Simulation summary

- monoclinic ZrO2, substitutional chlorine impurity at the oxygen site paired with a substitutional niobium impurity at the zirconium site, charge -1, spin 1/2, on the O site with 3 Zr at a mean 2.09 Å, about C1 symmetry, nucleus: O with 3 Zr at 2.09 to 2.26 Å and 1 Nb at 2.18 Å, 2.18 Å from the atom with the most spin: HSE ¹⁷O isotropic hyperfine coupling constant -1.35 MHz, A_dip(¹⁷O) (A∥ = A_iso + 2A_dip) -3.72 MHz, ¹⁷O quadrupolar coupling constant C_Q -1.62 MHz, EFG asymmetry parameter η 0.68, Voronoi spin population of the atom 0.030 electrons, l = 1 component of the spin population in the atom's PAW sphere 0.011 electrons
- NiCp2 adsorbed on bare RuAl(110), intact molecule, surface coverage 1.00 nm^-2: vdW-DF2 (remark: partly dissociated, with a bond stretched by over 18%) shortest bond from adsorbate Ni to surface Al 2.43 angstrom
- hexagonal La2O3 (P-3m1, no. 164), substitutional aluminum impurity at the lanthanum site paired with a substitutional nitrogen impurity at the oxygen site, charge +2, spin 1/2, on the O site with 4 La at a mean 2.39 Å, about C1 symmetry, nucleus: O with 5 La at 2.42 to 2.98 Å, 3.14 Å from the atom with the most spin: r2SCAN on HSE06 geometries ¹⁷O quadrupolar coupling constant C_Q 0.83 MHz, Voronoi spin population of the atom 0.028 electrons
- a-InGaZnO4 (6.9 OH/nm²), band of the symmetric C-H stretch of CH3 bonded to C (2 modes per cell) at the reacting site before the step O-SiH2(NEt2)* + H2O → O-SiH2(OH)* + HNEt2 (earlier: SiH2(NEt2)2 binds at O-H and loses NEt2 as HNEt2), computational cell 1.2 nm² in area: rev-vdW-DF2 (remark: one small patch, and a learned potential made the glass) mean bond length ⟨r⟩ of the stretching bonds 1.102 angstrom
- Ce-substituted Pca2₁ ZrO2, 12.5% of cation sites, ε = -2% (biaxial), (001) film, Zr28Ce4O64 SQS supercell, uniform P reversal along the tetragonal-mediated path: r²SCAN (remark: not checked against measurements) polarization switching barrier 25.7 meV per formula unit, energy of the switched state relative to the initial state, with the dopant sites unchanged 4.4 meV per formula unit, half the switched polarization along c 51.9 μC/cm²
- gaseous RuCl2(OH), name: dichloro(hydroxo)ruthenium: binary-encounter-Bethe (BEB) theory on G0W0 levels//ωB97X-D3(BJ) (remark: not checked against measurements; a ground state's spin is unsure) total electron ionization cross section at 70 eV 14.2 Å², total electron ionization cross section at 100 eV 14.0 Å², total electron ionization cross section at 200 eV 11.2 Å², total electron ionization cross section at 500 eV 6.68 Å², total electron ionization cross section at 1000 eV 4.07 Å²
- NH2/NH-terminated β-Si3N4(10-10) (4.5 NH2/nm², 4.5 NH/nm²), etch step (*N)SiF3 + HF(g) + HF(g) → *NH + HF(g) + SiF4(g) (HF breaking the last Si-N back bond, with a second HF as the proton's relay; once the site has reacted with 2 HF; the site also has a dative bond to *NH2), simulation box with 1.32 nm² in-plane area: r2SCAN+rVV10 change in perpendicular dipole moment per cell from the starting surface to the end of the step (positive towards the vacuum, any evolved gas removed) 0.28 e Å
- amorphous gallium-zinc oxide (2:1 Ga:Zn), O atom (neighbours Ga at 1.80 Å (which has 4 O), Zn at 2.03 Å (4 O), Zn at 2.06 Å (5 O), Zn at 2.14 Å (4 O)), defect-free quenched configuration #2, spectral broadening 1 eV, measured ZnO peak used as the energy calibration standard: r2SCAN with a full core hole (remark: not checked against measurements; a learned potential made the glass) O K-edge absorption cross section at the 1st of 3 peaks 1.02 Mb, O K-edge XANES peak height (absolute cross section, 2nd of 3 peaks) 0.94 Mb, photoabsorption cross-section σ at the 3rd of 3 O K-edge peaks 0.40 Mb